Computed values

r2SCAN, at 0 K, by one route predicts that DyNbO6Pb2 (R3) has a P_sp of 67.5 μC/cm².

r2SCAN+rVV10, at 0 K, by one route gives Li2NaNbSe4 (C2) a P_sp of 28.9 μC/cm².

r2SCAN, at 0 K, by one route gives BaSb2Xe5F22 (Fmmm) a P_sp of 0.0 μC/cm².

r2SCAN+rVV10, at 0 K, by one route predicts that Li3LaAs2 (P-3m1) has a P_sp of 0.0 μC/cm².

r2SCAN+D4, at 0 K, by one route gives MoOF4 (molybdenum oxytetrafluoride) (I4) a P_sp of 68.1 μC/cm².

r2SCAN, at 0 K, by one route gives F3NaPb (R3c) a P_sp of 53.2 μC/cm².

r2SCAN, at 0 K, by one route gives CdCl2F2K2 (I4/mmm) a P_sp of 0.0 μC/cm².

r2SCAN+rVV10, at 0 K, by one route gives rhombohedral CsGeCl3 (R3m) a P_sp of 22.4 μC/cm². Experiment gives it a spontaneous polarisation of 15 μC/cm² (perovskite, 298 K, may be a minimum value from hysteresis loops).

r2SCAN+rVV10, at 0 K, by one route gives Br2ClLi3 (Cmc21) a P_sp of 27.2 μC/cm².

r2SCAN+rVV10, at 0 K, by one route gives CaBrCl (calcium bromide chloride) (Pca21) a P_sp of 21.6 μC/cm².

r2SCAN+rVV10, at 0 K, by one route gives Ge7Sb2Se10 (R-3m) a P_sp of 0.0 μC/cm².

r2SCAN, at 0 K, by one route predicts that layered perovskite strontium pyroniobate (Cmc21) has a P_sp of 28.2 μC/cm². Measurements on Sr2Nb2O7 (Cmc21) find a spontaneous polarisation of 9 μC/cm² (298 K).

r2SCAN+rVV10, at 0 K, by one route predicts that AsH3Ni2O6 (Cm) has a P_sp of 36.9 μC/cm².

r2SCAN+rVV10, at 0 K, by one route predicts that WSCl4 (tungsten thiotetrachloride) (P-1) has a P_sp of 0.0 μC/cm².

r2SCAN+rVV10, at 0 K, by one route predicts that Sn2P2Se6 (Pc) has a P_sp of 27.8 μC/cm².

r2SCAN+rVV10, at 0 K, by one route gives δ-aluminum oxyhydroxide (Pmn21) a P_sp of 21.8 μC/cm².

r2SCAN+rVV10, at 0 K, by one route predicts that NbI2Cl3 (C2221) has a P_sp of 0.0 μC/cm².

r2SCAN, at 0 K, by one route gives K2ZnI4 (P21) a P_sp of 5.3 μC/cm².

r2SCAN+rVV10, at 0 K, by one route gives CaSn2F6 (Fmm2) a P_sp of 59.3 μC/cm².

r2SCAN+rVV10, at 0 K, by one route predicts that GeKLaSe4 (P21) has a P_sp of 8.6 μC/cm².

r2SCAN+rVV10, at 0 K, by one route gives FH5O2 (P21) a P_sp of 32.9 μC/cm².

r2SCAN+rVV10, at 0 K, by one route predicts that BiMgNa (P4/nmm) has a P_sp of 0.0 μC/cm².

PBE+U, at 0 K, by one route gives Li3FeF6 (R3) a P_sp of 34.0 μC/cm².

r2SCAN, at 0 K, by one route gives Bi2HoIO4 (P4/mmm) a P_sp of 0.0 μC/cm².